DFT results

r2SCAN+rVV10 gives RbTaH2Cl8 [P-1] an average volume per atom of 26 Å3/atom.
r2SCAN predicts that TaMnCo intermetallic [Imma] has a formation enthalpy of -0.1 eV atom⁻¹.
r2SCAN+U gives V3O5F [Amm2] a V–O nearest-neighbor distance of 1.73 angstrom and a V–F nearest-neighbor distance of 2.03 angstrom.
HSE06 predicts that Mg3ZnCl8 [R-3m] has a computed E_g of 5.9 eV.